First-principles data

r2SCAN predicts that interstitial C near the interface of SiO2 on Si3N4 (1.3 Å into the amorphous SiO2 from interface 2, bonded to 1 N + 1 O + 1 Si at charge +2, bonded to 1 O + 2 Si at charge -2) (remark: one site in one model; the defect moves or rebonds away from this site; the same calculation in HSE06 missed its lab check) has a transition level above valence band of amorphous Si3N4 (0/-1) of 1.86 eV.